Calculated properties

Task: estimate the transition-state theory on r2SCAN+rVV10 result for the reaction AsH3(g) → AsH2* + H* (dissociative adsorption) at the two atoms of one dimer (bare Si and bare Si) on clean Si(001)-2×1 with a single Ge atom at the nearest non-bonded equivalent surface site (periodic surface cell, 2.36 nm²) (remark: this method missed its lab check on barriers).
Answer: log10 of the rate coefficient in s⁻¹ for crossing the barrier out of the adsorbed state at 1000 °C 10.6

Q: What does transition-state theory on ωB97M-V//r2SCAN+rVV10 give for the etch step (*O)2SiF2 + HF(g) + H2O(g) → (*O)SiF3 + *OH + H2O(g) (HF breaking the Si-O back bond, with H2O as the proton's relay) on a-SiO2 with 4.1 OH/nm² (site with one Si atom initially bonded to two F (1.58, 1.58 Å) and two O (1.59, 1.61 Å), 1.45 nm² surface cell) (remark: r2SCAN+rVV10 missed its lab check on barriers; one patch of a glass that a learned potential made; one site of one small amorphous model; the products lie above the transition state; the reference surface relaxed to a lower form; the surface is metastable, as it has a lower form)?
A: The log10 of the unimolecular rate constant in s⁻¹ at 25 °C, adsorbed state to transition state is -0.3, the log10 of the unimolecular rate constant in s⁻¹ at 250 °C, adsorbed state to transition state is 4.6 and the log10 of the unimolecular rate constant in s⁻¹ at 600 °C, adsorbed state to transition state is 7.2.

Q: What does transition-state theory on HSE06-D3(BJ)//r2SCAN+rVV10 with a CCSD(T) cluster correction give for the reaction SiH2Cl2(g) → SiH2Cl* + Cl* (dissociative adsorption) at the two atoms of one dimer (bare Si and bare Si) on otherwise Br-terminated Si(001)-(2×1) (periodic surface cell, 2.36 nm²) (remark: r2SCAN+rVV10 missed its lab check on barriers)?
A: The log10 of the rate coefficient in s⁻¹ for crossing the barrier out of the adsorbed state at 800 °C is 11.2 and the log10 of the rate coefficient in s⁻¹ for crossing the barrier out of the adsorbed state at 1000 °C is 11.4.